Formula, System, Method, Remark, Mean electronic dielectric constant
monoclinic P21/c Hf0.5Zr0.5O2 with 12.5% cation-site Gd doping and 3.12% of O sites vacant for charge compensation, "stress-free, one quasi-random Hf14Zr14Gd4O62 cell", r2SCAN+rVV10, not checked against measurements, 4.62
m-ZrO2 (space group P21/c) with substitutional Y at 6.25% and Si at 3.12% of cation sites plus charge-compensating vacancies at 1.56% of O sites, "stress-free, one quasi-random Zr29Y2SiO63 cell", PBEsol, not checked against measurements, 5.12